Computed values

HSE06 + one-dimensional multiphonon theory run on β-Ga2O3, substitutional cobalt impurity at the gallium site, Ga site type: 6 × O at mean 2.00 Å, spin polarization 1 μB at q = +1 and 0 μB at q = 0 (remark: the spin is unsure; the host also self-traps holes; such values missed their lab check badly, and real capture can be far faster) finished: direct multiphonon hole capture cross-section at 300 K, charge state 0 = 1.4e-16 cm², direct multiphonon hole capture cross-section at 150 K, charge state 0 = 1.9e-16 cm², direct multiphonon hole capture cross-section at 450 K, charge state 0 = 1.2e-16 cm², nonradiative hole capture coefficient at 300 K, direct multiphonon emission, for a centre initially in charge state 0 = 8.6e-10 cm³/s, E_a(σ_p) near 300 K, q = 0 before capture = -0.01 eV
r²SCAN on HSE06 geometries run on zircon-type HfSiO4, substitutional boron impurity at the silicon site complexed with a substitutional titanium impurity at the hafnium site, charge 0, spin 1/2, about Cs symmetry, nucleus: Ti with 8 O at 1.98 to 2.28 Å, part of the defect, 2.03 Å from the atom with the most spin (remark: transition-metal guests' couplings missed their lab check; a lower, rearranged state exists; the orbital term is left out, and may be large; in a test radical the isotropic part was over 25% off the all-electron value) finished: dipolar hyperfine constant T for ⁴⁷Ti (A∥ = a_iso + 2T) = 0.26 MHz
a mean-field microkinetic model on optB88-vdW//rev-vdW-DF2 (worse than guessing on published processes) run on Ni deposition on an Ni(111) substrate by thermal ALD with sequential exposures to NiCl2 and then SiH4, doses: 10 Pa for 2 s then 100 Pa for 10 s, with 5 s purges (remark: this model missed its lab check; growth may be false or begin too cold, as the functionals may put it too far downhill; some by-products' volatility is assumed; self-limited growth, with solid Ni2Si favoured) finished: net Ni loading per cycle at T = 100 °C = 16 atoms/nm²
HSE06 ΔSCF on r²SCAN+rVV10 geometries run on hydroxylated anatase TiO2(001), with 4.7 terminal OH per nm², surface O atom (bonded to Ti, and to Ti of the adsorbate; 0.4 Å above the adsorbate-free surface's top heavy atom) beside the adsorbed product of the step O-Ti(C5Me5)(OMe)2* + H2O → O-Ti(C5Me5)(OH)(OMe)* + MeOH (earlier: Ti(C5Me5)(OMe)3 binds at O-H and loses OMe as MeOH), coverage 0.78 per nm² (remark: its lab check passed, but had no case like this; the real surface's full reconstruction is left out; the product may have lower forms) finished: O 1s BE (vs. E_vac of the adsorbate-free surface, one-point calibration to experiment) = 535.45 eV, oxygen 1s core-electron binding energy shift (ΔCEBE) from the same level in the substrate = -0.30 eV
HSE06 hybrid DFT run on Se1 Zn1, substitutional chlorine impurity at the selenium site complexed with a zinc-site vacancy, lowest-energy structure taken separately for each charge (remark: not checked against measurements) finished: defect relaxation volume in charge state -1 at E_F = E_VBM = -10.1 Å3, relaxation volume ΔV_rel of the -1 charge state, Fermi energy at the conduction band edge = -21.6 Å3, ∂E^f/∂ε_biax, (001) plane, tensile ε > 0, q = -1, E_F = VBM = 33 meV/%, dE_f/dε for uniaxial stress ∥ [110] (ε > 0 in tension, q = -1, E_F = E_VBM, min. over orientations) = 13 meV/%, maximum strain derivative of the defect formation energy over orientations, uniaxial tension along [110], charge state -1, Fermi level at the VBM = 20 meV/%
r²SCAN+rVV10 run on amorphous SiO2 with 4.1 OH per nm², band of the Si-O stretch of OH bonded to Si (mixed with the bend of OH bonded to Si; motion of the slab's own bonds; the higher in wavenumber of 2 such; one mode per cell) at the reacting site after the step O-H* + SiCl4 → O-SiCl3* + HCl, 1.5 nm² cell (remark: not checked against measurements; one small patch, and a learned potential made the glass; the product may have lower forms; less sure, as it couples to atoms that were held) finished: IR band intensity per simulation cell (electric field along the surface normal) = 0.0 km/mol
HSE06 hybrid DFT run on Ga1 In1 O4 Zn1 [P2/m], substitutional aluminum impurity at the zinc site complexed with a substitutional lithium impurity at the zinc site, row-wise ordering of Ga and Zn, pseudo-C1 defect with charge q = +1 and electron spin S = 1/2 finished: combined contribution of all aluminum atoms to the net spin magnetisation = 0.00 electrons, combined contribution of all gallium atoms to the net spin magnetisation = -0.02 electrons, combined contribution of all indium atoms to the net spin magnetisation = 0.00 electrons, combined contribution of all lithium atoms to the net spin magnetisation = 0.00 electrons, combined contribution of all oxygen atoms to the net spin magnetisation = 1.02 electrons, combined contribution of all zinc atoms to the net spin magnetisation = 0.00 electrons
r2SCAN meta-GGA run on InP (F-43m) with Mn on 3.12% of the In sites (6.1×10²⁰ cm⁻³), periodic array of neutral dopants, at the undoped r2SCAN+rVV10 lattice, a competing form, site symmetry -43m (remark: not checked against measurements) finished: energy above the most stable configuration (-43m site symmetry) = 1.48 eV, average distance from Mn to its nearest neighbors = 2.252 Å, shift of Mn away from its nominal lattice site = 0.00 Å
GGA-PBEsol run on rs-GaN with 6.25 cation% Mg and 2.08 cation% Mo, relaxed lattice parameters and positions (zero stress), one Ga44Mg3MoN48 SQS, no configurational averaging (remark: the same calculation in r2SCAN+rVV10 missed its lab check) finished: relative energy with respect to the wurtzite phase = 728.3 meV per formula unit
PBEsol at r²SCAN's lattice run on theta-Al2O3 [C2/m], vacancy of Al next to interstitial H, charge -1, Cs symmetry, local vibrational mode: the only one, mainly a stretch of O-H finished: ν_harm = 3451 cm-1
r²SCAN-D4/SMD//B3LYP-D4 run on Si-Si bond oxidation by H2O2 in water (silicon cluster model Si(SiH3)2(OH)-SiH3), 4 extra explicit H2O, [etchant] = 1 M, multistep oxidation pathway (remark: this method missed its lab check) finished: effective activation Gibbs energy at 25 °C (maximum rise above the lowest preceding minimum, reactants included) = 63.2 kJ/mol, log10 of the Eyring rate constant per bond (s⁻¹) at 25 °C and 1 M etchant = 1.7
PBEsol (partly with r²SCAN force constants) + T-matrix and Boltzmann transport run on Mg1 O1, substitutional hafnium impurity at the magnesium site, q = +1, S = 1/2, n_def = 1 × 10²⁰ cm⁻³, no scattering by free electrons or holes (remark: the same calculation in r2SCAN missed its lab check on dopants that give free carriers; the defect's scattering is probably a little low; leaves out scattering by the defect's spin or reorientation; the force constants are rough; sensitive to a small gap between the defect's levels) finished: k_L (T = 300 K, boundary scattering length 20 nm) = 15.5 W/(m K), k_L (T = 300 K, boundary scattering length 100 nm) = 21.9 W/(m K), k_L (T = 300 K, boundary scattering length 1000 nm) = 26.5 W/(m K)
LAK on r²SCAN geometries run on a-In–Ga–Zn–O with cation ratio In:Ga:Zn = 3:2:1, O atom (bonded to 3 In and 1 Zn at 1.96 to 2.22 Å), defect-free quenched configuration #5 (remark: such values missed their lab check; a learned potential made the glass) finished: ¹⁷O C_Q = 1.69 MHz
rev-vdW-DF2 run on a 5-atom Fe cluster on monolayer 1T-PtSe2, lowest form found, unreacted with the surface (remark: the same calculation in r2SCAN+rVV10 missed its lab check; rests on an intact structure that is metastable against reacting with the surface) finished: binding energy per atom relative to isolated adatoms (positive = bound) = 0.82 eV, energy per atom relative to the bulk metal = 1.87 eV, E_b/n relative to isolated gas-phase atoms (positive = bound) = 3.16 eV
LAK on r²SCAN geometries run on a-In–Ga–Zn–O with cation ratio In:Ga:Zn = 2:3:1, In atom (bonded to 5 O at 2.08 to 2.17 Å), defect-free quenched configuration #7 (remark: such values missed their lab check, which had only other elements; a learned potential made the glass; the sign means little, as η is near 1) finished: ¹¹⁵In quadrupole coupling C_Q (eQV_zz/h) = 158 MHz
DLPNO-CCSD(T)/CBS//B3LYP-D4 plus ωB97M-V/SMD solvation run on aqueous cleavage of the Si-O bond of Si(OH)2-O in the ring Si(OH)2O(SiH2O) (a cluster model of strained SiO2) by F⁻ with NH4⁺, 3 more waters included explicitly, 1 mol dm⁻³ etchant with its components already associated, proceeds associatively (remark: this method missed its lab check) finished: effective activation Gibbs energy at 25 °C (maximum rise above the lowest preceding minimum, reactants included) = 25.3 kJ/mol, log10 of the reaction rate per bond in 1/s from the Eyring equation at 25 °C with the preassociated etchant complex at 1 M = 8.4